DFT results

DFT (r2SCAN) run on amorphous In-Ga oxide (In:Ga = 1:1), O atom (bonded to 2 In and 1 Ga; 2.77 Å from the defect) at interstitial H (charge -1; as a hydroxyl; nearest metals In at 2.6 Å, In at 2.7 Å, Ga at 2.8 Å, In at 2.8 Å and In at 3.0 Å) (remark: such values missed their lab check; a learned potential made the glass; the structure isn't a minimum in HSE06; metals trap two of the electrons, and in HSE06 such forms are almost never as stable as charge +1; includes a lasting rearrangement of the glass) finished: ¹⁷O NMR quadrupolar coupling parameter C_Q = 5.29 MHz, asymmetry parameter of the nuclear quadrupole interaction = 0.49
RPBE run on Mo substituting for Al at the Σ5 (310)[001] symmetric tilt grain boundary in CsCl-type RuAl, one solute atom per 0.84 nm² (remark: not checked against measurements) finished: minimum segregation energy over all sites, relative to a substitutional site in bulk RuAl (negative if bound) = 0.35 eV
DD-r2SCAN + one-dimensional multiphonon theory with HSE06 coupling run on monoclinic zirconium dioxide, Zr-site Rh (RhZr), net spin 1 μB at charge -2 and 0 μB at charge -3 (remark: one charge is never the lowest (negative U); such values missed their lab check badly, and real capture can be far faster) finished: electron capture cross-section σn at 300 K via direct multiphonon emission, defect charge q = -2 before capture = 1.7e-21 cm²
r2SCAN molecular dynamics run on bare Cu(111) slab, one impact of a neutral 25 eV Ar atom, incident along the normal, on a line that passes 1.39 Å from Cu at the top and 1.43 Å from Cu at the top, slab at 0 K, depths below the host's highest atom, negative above it (remark: one trajectory, not a mean) finished: ΔE_pot at 235.1 fs = 10.28 eV
DFT (LDA) run on antipolar Pbca-Hf₀.₅Zr₀.₅O₂ with 3.12% of the host cations replaced by magnesium and 1.56% of the oxygen sites left vacant to compensate, clamped to the polar phase's (001) plane at +2% biaxial strain, in its own lowest orientation, one quasi-random Zr16Hf15MgO63 cell (remark: not checked against measurements) finished: pseudocubic short-axis length = 4.892 Å, intermediate pseudo-cubic cell parameter = 5.096 Å, longest pseudocubic axis = 5.292 Å
DD-PBE0 run on interstitial H in amorphous In-Zn oxide (In:Zn = 1:5), 150-atom sample no. 4 (remark: a learned potential made the glass; not checked against measurements) finished: thermodynamic transition level (+1/-1) below EC (most favorable site per charge state, only hydride configurations at q = -1) = -0.59 eV, energy of the conduction band minimum relative to the (+1/-1) transition level, between each charge state's most favourable site = -0.48 eV
DFT (r2SCAN) run on tetragonal P42/nmc HfO₂ with Gd substituting 6.25% of the cation sites and charge-compensating vacancies on 1.56% of the O sites, clamped to the polar phase's (111) plane at -2% biaxial strain, in its own lowest orientation, one quasi-random Hf30Gd2O63 cell (remark: not checked against measurements; the tetragonal cell is distorted, and is tetragonal only on average) finished: average high-frequency dielectric constant ε∞ = 4.59
DFT (r2SCAN) run on wurtzite AlN with Sc on 41.7% of the cation sites, (0001) film at -2% biaxial strain, one quasi-random Al28Sc20N48 cell (remark: not checked against measurements) finished: a-axis lattice parameter = 3.241 Å, c-axis lattice constant = 5.145 Å